| crystal | space group | theory | net magnetic moment [μB/atom] |
|---|---|---|---|
| orthorhombic HfCuSi | Pnma, #62 | DFT-r2SCAN | 0.0 |